Computed values

chlorinated monoclinic HfO2(-111), with 9.2 Cl per nm², ligand transfer Cl* + HI → I* + HCl, which hands I to a top Hf atom (originally bonded to 4 O and 3 Cl), 1.31 nm² cell
functional: r2SCAN+rVV10
remark: not checked against measurements; a far lower form of the product probably exists; includes the strain of a crowded layer; the product has a lower form
reaction energy (from the separated reactants to the separated products): 1.69 eV
desorption energy of the gaseous product: 0.70 eV

otherwise clean Si(001)-2×1, with one Ge atom just under the site, reaction SiH2Cl* → SiHCl* + H* (decomposition of an adsorbed fragment; the group's H moves to a surface Si atom that is three or more bonds from its site, and its Si atom bonds to a surface Si atom that is two bonds from its site) at the two atoms of one dimer (Si-SiH2Cl and Si-Cl), 2.36 nm² cell
functional: RPBE//r2SCAN+rVV10
remark: not checked against measurements; a bare dimer is flat rather than buckled in some state; the reference surface relaxed to a lower form
reaction energy: -0.32 eV
reaction energy (to the product, at the best site found): -0.86 eV

(111) surface of germanium with every outermost atom terminated by a single hydrogen atom, etch step (*Ge)GeHCl2 → *GeCl + GeHCl(g) (GeHCl leaving), computational cell spanning 1.25 nm² in the surface plane
functional: rev-vdW-DF2//r2SCAN+rVV10
remark: r2SCAN+rVV10 missed its lab check on desorption
reaction energy (to the separated products): 1.50 eV
desorption energy of the gaseous product: 0.54 eV

elementary step cyclo[C(CH₂O)CHCHCHCH]* + O* -> cyclo[C(CHO)CHCHCHCH]* + OH* on the Rh(100) surface
functional: r2SCAN+rVV10//rev-vdW-DF2
remark: not checked against measurements
reaction energy (each species adsorbed separately): -0.24 eV

the reaction WO2Cl2* + AlH2* → AlH2Cl* + WO2Cl* on W(110)
functional: r2SCAN+rVV10//rev-vdW-DF2
remark: this method puts whole depositions too far uphill; a pose with a barely broken bond is lower
reaction energy (each species adsorbed separately): -0.81 eV

the reaction Al(acac)(CH3)2* → Al(CH3)2* + acac* on Ru(10-11), acac: acetylacetonate
functional: r2SCAN+rVV10//rev-vdW-DF2
remark: this method puts whole depositions too far uphill
reaction energy (each species adsorbed separately): 0.60 eV

*CH₃CO → *CH₂CO + *H on the Al/Ru-terminated RuAl(110) facet
functional: optB88-vdW//rev-vdW-DF2
remark: not checked against measurements
reaction energy (each species adsorbed separately): 0.10 eV

non-crystalline La₂Si₂O₇, reaction Si-O + CH3OH → Si-OCH3 + H-O of one molecule with one Si-O bond, at a representative 1.64 Å Si–O bond, with the attacked Si coordinated by 4 O, and the leaving O by 1 Si and 2 La at 95° and 118° to that bond
functional: r2SCAN on r2SCAN+rVV10 geometries
remark: the same calculation in r2SCAN+rVV10 missed its lab check on reaction energies; a learned potential made the glass; other bonds change too; the search is unsure in glasses with a metal; the molecule splits at another bond first
reaction energy (from the free gas and the empty glass, negative if favourable): 2.25 eV

non-crystalline As₂Se₃, reaction As-As + HF → As-F + H-As of one molecule with one As-As bond, typical homopolar bond of 2.51 Å, target As with 2 Se and 1 As neighbours, departing As with 2 Se and 1 As making 94° and 101° with the bond
functional: r2SCAN+rVV10
remark: this method missed its lab check on reaction energies; a learned potential made the glass
reaction energy (from the free gas and the empty glass, negative if favourable): 0.74 eV

surface step H₂O* + Br* ⟶ HBr* + OH* on Mo₅Si₃(110) terminated by Si
functional: RPBE//rev-vdW-DF2
remark: not checked against measurements
reaction energy (each species adsorbed separately): 0.85 eV

SiH₄_ads + Br_ads → SiH₃_ads + HBr_ads on mixed Mo/Si-terminated tetragonal MoSi₂(110)
functional: optB88-vdW//rev-vdW-DF2
remark: not checked against measurements
reaction energy (each species adsorbed separately): 1.28 eV

the reaction Zr(N(CH3)2)2(Cp)* → Zr(N(CH3)2)(Cp)* + N(CH3)2* on Al-terminated D023-ZrAl3(110)
functional: rev-vdW-DF2
remark: this method puts whole depositions too far uphill
reaction energy (each species adsorbed separately): -0.78 eV

reaction Cu(CH3CH(CH2)CH3)* → Cu(CH3C(CH2)CH3)* + H* on Al/Cu-terminated θ-CuAl2(101)
functional: r2SCAN+rVV10//rev-vdW-DF2
remark: this method puts whole depositions too far uphill; a bond is so stretched that an adsorbate may be little more than its pieces
reaction energy (each species adsorbed separately): 0.11 eV

the reaction Hf(NH2)F4* → Hf(NH)F4* + H* on Hf/N-terminated HfN(100)
functional: r2SCAN+rVV10//rev-vdW-DF2
remark: this method puts whole depositions too far uphill
reaction energy (each species adsorbed separately): -0.57 eV

reaction AlH(acac)* → AlH* + acac* on Al/Cu-terminated η2-CuAl(001) (axes b < c < a), acac: acetylacetonate
functional: r2SCAN+rVV10//rev-vdW-DF2
remark: this method puts whole depositions too far uphill
reaction energy (each species adsorbed separately): 1.00 eV

acac loss from adsorbed SiH₂OC(CH₃)(CHC(CH₃)(O)), giving acac* + SiH₂*, on Co/Si-terminated CoSi₂(110), acac: acetylacetonate
functional: optB88-vdW//rev-vdW-DF2
remark: not checked against measurements
reaction energy (each species adsorbed separately): 0.23 eV